{"compound": "In2CrF4", "space_group": "No. 139", "method": "r2SCAN+U", "occupation n_2p per F atom": 5.6, "fluorine 2p band centre (filled states only, Fermi level at zero) [eV]": -7.13}
{"compound": "Na4BaCl6", "space_group": "No. 63", "method": "r2SCAN+rVV10", "ΔE_hull [meV/atom]": 28, "cohesive energy E_c [eV atom⁻¹]": 3.69, "density [g/cc]": 2.77}